Computed values

cubic yttrium oxide, Y vacancy (V$_{Y}$), charge +2, spin 3/2, on the Y site with 6 O at a mean 2.28 Å, about C2 symmetry, nucleus: Y with 6 O at 2.22 to 2.32 Å, 2.29 Å from the atom with the most spin, mean of 2 alike; DD-PBE0 on HSE06 geometries (remark: the state is in doubt; the ground state is unsure; the isotropic part lacks core polarization); ⁸⁹Y isotropic hyperfine coupling constant: 2.20 MHz; Y-89 axial HFCC b (A∥ = a$_{iso}$ + 2b): 0.09 MHz